Calculations on Ca2Zn4Ga3Si (space group P-4m2) with DFT (r2SCAN) (remark: doubtful) yield a D(E) averaged from about 0.4 eV below to about 0.4 eV above E_F of 0.284 states/eV per atom.
Calculations on Y2PtTe (space group R3m) with DFT (PBEsol) (remark: without LO-TO splitting) yield a top zone-centre optical mode of 191 cm⁻¹.
With DFT (PBEsol), we obtain for the (100) surface of SrNiGe2 (space group Cmmm) (8.3 Å film) (remark: doubtful: the cells may differ in a second way, such as a distortion that only some of them made, so their differences needn't come from the stated change) a workfunction of 3.7 eV.
Calculations on a neutral Zn vacancy (5-fold site) in Ba2Au4Zn3Ga (space group P-4m2) (30-atom cell) with DFT (r2SCAN) yield a D(E) averaged from about 0.4 eV below to about 0.4 eV above E_F of 0.420 states/eV per atom.
With DFT (r2SCAN), we obtain for a slab cut parallel to the (11-20) plane of Hg₂Yb (ca. 10 Å thick, outermost mercury exchanged for silver) a workfunction of 3.6 eV.
With r2SCAN+D3(BJ), we obtain for a neutral sulfur-site vacancy (site 5 of 7) in trigonal Sn₃TaS₇Se (space group P3m1) (36 atoms per supercell) a D(E) averaged from about 0.4 eV below to about 0.4 eV above E_F of 0.151 states/eV per atom.
Calculations on hexagonal LaSeF(11-20) surface (space group P6₃/mmc) (6.3 Å thick film) with DFT (r2SCAN) yield an electron affinity (EA) of 2.5 eV.
Calculations on an aluminum atom occupying a zinc lattice site in monoclinic ZnLaC (space group C2/m) (1 out of 8) with optB88-vdW yield a D(E) averaged from about 0.4 eV below to about 0.4 eV above E_F of 0.668 states/eV per atom.
With r2SCAN+rVV10, we obtain for trigonal PbMnTeO₆(11-20) surface (space group P312) (5.1 Å thick film) (remark: not the ground state) an ionization potential (IP) of 6.7 eV.
With hybrid DFT (HSE06), we obtain for cubic Zn₂AuTi(110) surface (space group F-43m) (8.8 Å thick film) a D(E) averaged from about 0.2 eV below to about 0.2 eV above E_F of 0.406 states/eV per atom.
With SG4, we obtain for rhombohedral Pb₂Si₄CGe₅ (space group R3) a D(E) averaged from about 0.4 eV below to about 0.4 eV above E_F of 0.301 states/eV per atom.
Calculations on a neutral cadmium-site vacancy in monoclinic SnCd₂O₄ (space group C2/m) (relative to the pure elements, supercell of 28 atoms) with hybrid DFT (HSE06) (remark: doubtful: it includes the strain energy of another functional's geometry) yield an energy of formation of 5.6 eV.
With CAM-B3LYP, we obtain for rhombohedral Mg₂SbAsSe₆ (space group R3) a calculated VBM–CBM gap of 4.9 eV.
With DFT (r2SCAN), we obtain for Nb substituting for Ta in a sheet of Ta2CS2 (1 in 14) a ΔE_sub of 0.0 eV.
With r2SCAN-L, we obtain for tetragonal AlPtLaSi₂ (space group I4mm) a D(E) averaged from about 0.4 eV below to about 0.4 eV above E_F of 0.336 states/eV per atom.
With mBEEF, we obtain for rhombohedral Mo₃N₂(10-11) surface (space group R-3m) (7.3 Å thick film) a calculated VBM–CBM gap of 0.0 eV.
With r2SCAN+D3(BJ), we obtain for a 2D sheet of rhombohedral BiHfTe (space group R-3m) (N = 3 layers) a D(E) averaged from about 0.2 eV below to about 0.2 eV above E_F of 0.407 states/eV per atom.
Calculations on a tin atom occupying an aluminum lattice site in tetragonal Al₂ZnSe₄ (space group I-42m) (1 out of 10) with DFT (r2SCAN) yield a net μ_spin per cell of 0.995 μB and a maximum local spin moment of 0.166 μB.
With hybrid DFT (HSE06), we obtain for a cadmium atom occupying an aluminum lattice site in B2 AlPd (space group Pm-3m) (1 out of 16) a D(E) averaged from about 0.4 eV below to about 0.4 eV above E_F of 0.274 states/eV per atom.
With MS-B86bl, we obtain for a (100) film of Na3CrO4 (about 10 Å thick (on the ordered crystal's own axes), with S for the outermost O) an electron affinity (EA) of 4.5 eV.
With hybrid DFT (HSE06), we obtain for tetragonal Zn₂CdMg₂Te₅ (space group I-4m2) a calculated VBM–CBM gap of 2.2 eV.
Calculations on the (110) surface of Ti5NbCo4 (space group P4/mmm) (4.2 Å film) with optB88-vdW yield a net magnetization of 0.0 μ_B/atom.
With DFT (PBEsol), we obtain for Rb2NiH4 (space group I4/mmm) a wavenumber of the lowest-lying optical phonon at the Brillouin zone centre (negative if imaginary) of 57.96 cm⁻¹, a relative permittivity ε_r (electronic contribution, averaged over directions) of 3.041 and a long-wavelength index of refraction (isotropic average) of 1.744.
With r2SCAN+rVV10, we obtain for the neutral carbon interstitial in tetragonal CoRh₂Cr (space group I4/mmm) (32 atoms per supercell) a D(E) averaged from about 0.4 eV below to about 0.4 eV above E_F of 1.073 states/eV per atom, a spin polarisation of the electronic states near the Fermi level of 8.99 %, a net μ_spin per cell of 34.48 μB and a maximum local spin moment of 2.557 μB.